Within ωB97M-V/SMD//B3LYP-D4, the aqueous cleavage of the Ge-Sn bond of Ge(OH)3-SnH3 (a cluster model of GeSn) by HF (3 further explicit waters, etchant at 1 mol/L, associative path) (remark: this method missed its lab check; the change with temperature is unreliable) is found to have an activation free energy at 80 °C (largest rise from the reactants or any earlier minimum) of 145.5 kJ/mol and a log10 k (Eyring, per bond, k in s⁻¹, 80 °C, 1 M etchant) of -8.7.